Computed values

| Formula | Symmetry | Theory | Remark | Formation energy [eV atom⁻¹] |
|---|---|---|---|---|
| GeMnMoV | F-43m | SCAN | not the ground state; doubtful | -0.17 |
| Au2OSr4 | P21/m | r2SCAN | - | -1.28 |
| Ag3Cu2Sc6Zn | I4mm | r2SCAN | - | -0.30 |
| As4BiIn8P2Sb | I-42m | r2SCAN | - | -0.30 |